Calculated properties

crystal; symmetry; system; theory; remark; result
MgZnCd2Te4; Cm, no. 8; -; DFT (PBEsol); doubtful; "average ε_∞ 7.979; n_∞ (orientational average) 2.825"
In2GaAlAs3P; Cm; +2% biaxial strain in the (001) plane; DFT (PBEsol); -; V/N 25 Å^3/atom
MoSi5C6; P3m1, no. 156; -; DFT (PBEsol); without LO-TO splitting; top zone-centre optical mode 885 cm^-1
MgAg5; P-62m, no. 189; -; hybrid DFT (HSE06); -; density of electronic states g(E) within roughly 0.2 eV on either side of the Fermi level 0.252 states/eV per atom